Calculated properties

Task: estimate the r2SCAN+U result for the FeInB<sub>2</sub>O<sub>6</sub>(10-14) surface in R-3 (terminated by O over O and FeInB<sub>2</sub>O<sub>2</sub>, from the bulk band edges).
Answer: electron affinity 4.98 eV